First-principles data

formula & system & theory & remark & result \\
\hline
SF$_4$ adsorbate on a fluorinated m-HfO$_2$($\bar{1}$11) slab, 18.3 F atoms/nm² & molecularly adsorbed at 0.76 per nm² & RPBE-D3//r2SCAN+rVV10 & not checked against measurements; partly dissociated, with a bond stretched by over 18%; the surface is metastable, as it has a lower form; at best metastable, as a reacted form is lower in r2SCAN+rVV10; a bond of the surface opens & adsorption energy (negative if bound) -0.39 eV \\
CF$_4$ on Si(100)(2×1) with a single NH$_2$ and a single H on each dimer, the NH$_2$ groups aligned on one side of the row & molecularly adsorbed at 0.85 per nm² & r2SCAN+rVV10 & not checked against measurements & adsorption energy (negative if bound) -0.18 eV \\
NHNH/Rh(111) & - & RPBE//rev-vdW-DF2 & the same calculation in rev-vdW-DF2 missed its lab check & adsorption energy (negative if bound) -1.08 eV; formation energy (against NH3(g) and H2(g)) 2.17 eV \\
Hf(MeCp)2Me(OMe) adsorbed on α-cristobalite SiO2(101) with 4.9 single silanols per nm² & molecularly adsorbed at 0.61 per nm² & ωB97M-V//r2SCAN+rVV10 & the same calculation in r2SCAN+rVV10 missed its lab check & adsorption energy (negative if bound) -1.19 eV \\
Mo(C$_6$H$_6$)$_2$ on the TiN(111) surface passivated by 1 ML of oxygen in the next nitrogen lattice sites, a third of it O-H groups and the rest bare O & molecularly adsorbed at 1.08 per nm² & r2SCAN+rVV10 & not checked against measurements; an idealized termination & adsorption energy (negative if bound) -1.01 eV \\
(benzene)(1,3-cyclohexadiene)ruthenium adsorbed on bare Ru(0001) & molecularly adsorbed at 0.99 per nm² & rev-vdW-DF2 & the same calculation in r2SCAN+rVV10 missed its lab check; partly dissociated, with a bond stretched by over 18%; at best metastable, as a reacted form is lower in r2SCAN+rVV10 & adsorption energy (negative if bound) -2.27 eV \\
MoO$_2$Cl$_2$ adsorption on clean Ia-3 Y$_2$O$_3$(111) & molecularly adsorbed at 0.52 per nm² & r2SCAN+rVV10 & not checked against measurements; partly dissociated, with a bond stretched by over 18%; at best metastable, as a reacted form is lower in r2SCAN+rVV10 & adsorption energy (negative if bound) -3.36 eV \\
CoCp(CO)2 adsorbed on bare anatase TiO2(101) & molecularly adsorbed at 0.86 per nm² & r2SCAN+rVV10 & not checked against measurements & adsorption energy (negative if bound) -1.00 eV \\
AlMe3 adsorbed on bare hexagonal La2O3(0001) & molecularly adsorbed at 0.83 per nm² & RPA@PBEsol//r2SCAN+rVV10 & not checked against measurements; counts from the monomer, though the vapour can be largely dimers & adsorption energy (negative if bound) -2.28 eV \\
TiF$_4$ adsorbate on the Si termination of TiSi$_2$(111) (C54 structure) with an existing titanium adlayer of 17.6 atoms nm⁻² & surface cell area 1.36 nm² & r2SCAN+rVV10//rev-vdW-DF2 & the same calculation in rev-vdW-DF2 missed its lab check on clean surfaces; the program warned about an electronic state & adsorption energy (negative if bound) -4.99 eV \\
Ni(CO)4 adsorbed on Ni/Si-terminated NiSi(010) (axes b < a < c) & - & optB88-vdW//rev-vdW-DF2 & the same calculation in rev-vdW-DF2 missed its lab check & adsorption energy (negative if bound) -1.48 eV; formation energy (against Ni(s), CH4(g), H2O(g) and H2(g)) 6.29 eV \\
SiF$_2$ adsorbed on the clean, buckled-dimer Ge(100)-p(2×2) surface & molecularly adsorbed at 0.78 per nm² & ωB97M-V//r2SCAN+rVV10 & the same calculation in r2SCAN+rVV10 missed its lab check & adsorption energy (negative if bound) -1.52 eV \\
SiCl4 adsorbed on β-Si3N4(0001) with 6.0 Cl and 6.0 NH per nm² & coverage 0.67 per nm², intact & rev-vdW-DF2//r2SCAN+rVV10 & not checked against measurements & adsorption energy (negative if bound) -0.29 eV \\
MoOCl$_3$/Mo(110) & - & optB88-vdW//rev-vdW-DF2 & the same calculation in rev-vdW-DF2 missed its lab check; some starts fell apart, so it may be short-lived & adsorption energy (negative if bound) -5.28 eV; formation energy (against Mo(s), HCl(g), H2O(g) and H2(g)) -6.03 eV \\
SiMe3(NHSiMe3) adsorbed on amorphous Al2O3 with 7.2 OH per nm² & coverage 0.45 per nm², intact & HSE06-D3//r2SCAN+rVV10 & not checked against measurements; one small patch, and a learned potential made the glass; the surface is metastable, as it has a lower form & adsorption energy (negative if bound) -1.22 eV \\
AlCl3 on AlN(10-10) where each outermost Al holds one OH and each outermost N holds one H & adsorbed as the whole molecule, 1.08 per square nanometre & rev-vdW-DF2//r2SCAN+rVV10 & not checked against measurements; counts from the monomer, though the vapour can be largely dimers; the surface is metastable, as it has a lower form; a bond of the surface opens & adsorption energy (negative if bound) -2.06 eV \\
AlMe2Cl adsorbed on GaN(10-10), with one NH2 on each top Ga and one H on each top N & molecularly adsorbed at 1.01 per nm² & RPBE-D3//r2SCAN+rVV10 & not checked against measurements; counts from the monomer, though the vapour can be largely dimers & adsorption energy (negative if bound) -1.80 eV \\
HfCp(NMe2)3 adsorbed on bare Cu(111) & molecularly adsorbed at 0.67 per nm² & vdW-DF2 & the same calculation in r2SCAN+rVV10 missed its lab check & adsorption energy (negative if bound) -0.66 eV \\
octafluorocyclobutane adsorbed on bare CoSi2(111), ending in a Si-Co-Si trilayer & molecularly adsorbed at 0.91 per nm² & r2SCAN+rVV10 & not checked against measurements & adsorption energy (negative if bound) -0.33 eV \\
adsorption system of HBr on hydroxylated ZrO$_2$($\bar{1}$11) (monoclinic phase), 4.5 bridging OH nm^-2 & molecularly adsorbed at 0.75 per nm² & ωB97M-V//r2SCAN+rVV10 & not checked against measurements; at best metastable, as a reacted form is lower in r2SCAN+rVV10 & adsorption energy (negative if bound) -0.46 eV \\
AlClF$_2$ on Al-terminated γ-TiAl(110) & - & rev-vdW-DF2 & this method missed its lab check & adsorption energy (negative if bound) -2.21 eV; formation energy (against Al(s), HCl(g), HF(g) and H2(g)) -5.70 eV \\
WO$_3$/W(110) & - & optB88-vdW//rev-vdW-DF2 & the same calculation in rev-vdW-DF2 missed its lab check & adsorption energy (negative if bound) -6.02 eV; formation energy (against W(s), H2O(g) and H2(g)) -3.27 eV \\